First-principles data

Crystal & Symmetry & Theory & Remark & ΔH$_{mix}$ relative to Ga$_{2}$AlSb$_{3}$ (Cm) and In$_{2}$AlSb$_{3}$ (Cm) [meV atom⁻¹] \\
\hline
monoclinic Al$_{2}$Ga$_{3}$InSb$_{6}$ & Cm & HSE06 & doubtful: it includes the strain energy of another functional's geometry & 6.154 \\